DFT results

diffusion of the pair of substitutional Mg and a vacancy on Al sites along the (112)[1-10] symmetric tilt grain boundary in θ-CuAl2 by r2SCAN (remark: not checked against measurements; the defect's lowest form includes an antisite, and might come apart) → segregation energy from the same defect in bulk CuAl2 (negative if bound) -0.81 eV